Calculated properties

* CrPd<sub>12</sub>Pt<sub>3</sub> (P4/mmm): r2SCAN volume 14.9 Å³ per atom
* Sc<sub>2</sub>HfSb<sub>3</sub> (I4/mmm): r²SCAN+rVV10 nearest neighbours (Hf–Sb) 2.89 Å, nearest neighbours (Sc–Sb) 2.91 Å
* Hf3Zn3C (Fd-3m): r2SCAN mean Bader charge (Hf) 1.49 e, mean Bader charge (Zn) -0.70 e, mean Bader charge (C) -2.35 e
* V<sub>4</sub>Cr<sub>3</sub>Al (P4/mmm): r2SCAN absorption of a small sphere in water (400 to 700 nm) 7.2 μm²/μm³, absorption of a small sphere in water (700 to 1350 nm) 4.4 μm²/μm³
* C<sub>11</sub>H<sub>11</sub>BrN<sub>2</sub>O<sub>2</sub>S (P-1): r²SCAN+rVV10 mean Bader basin volume (C) 9.4 Å³, mean Bader basin volume (H) 5.8 Å³, mean Bader basin volume (O) 13.3 Å³, mean Bader basin volume (N) 16.7 Å³, mean Bader basin volume (S) 25.7 Å³, mean Bader basin volume (Br) 36.6 Å³
* Sr<sub>6</sub>Al<sub>2</sub>Bi (Immm): r2SCAN net spin moment (with spin-orbit coupling) 1.10 μB per formula unit
* La<sub>3</sub>RhGa<sub>3</sub> (C2/m): r2SCAN resistivity times mean free path along worst axis 33.4 ×10⁻¹⁶ Ω m²
* Tl<sub>2</sub>Cu(SeO<sub>3</sub>)<sub>2</sub> (C2/m): r²SCAN+rVV10 electron effective mass 8.70 electron masses
* VIr<sub>3</sub> (Pm-3m): r2SCAN plasma frequency 5.55 eV, rms Fermi velocity 6.14 ×10⁵ m/s, resistivity times mean free path 10.7 ×10⁻¹⁶ Ω m²
* C<sub>14</sub>H<sub>12</sub>Br<sub>2</sub>CoO<sub>6</sub> (C2/c): r²SCAN+rVV10 shifted to the HSE06 gap refractive index at 589 nm (at 33° from c) 1.75, refractive index at 589 nm (along b) 1.78, refractive index at 589 nm (at 19° from a) 2.12
* ZrAu2 (P6/mmm): r2SCAN interband ε2 (0.5 eV) 22, interband ε2 (0.75 eV) 29, interband ε2 (1 eV) 36, interband ε2 (1.25 eV) 44, interband ε2 (1.5 eV) 26, interband ε2 (2 eV) 22
* Tl<sub>2</sub>PaSb<sub>2</sub>Se<sub>6</sub> (C2/m): r²SCAN+rVV10 sizes of spin moments (with spin-orbit coupling, Pa) 0.88 μB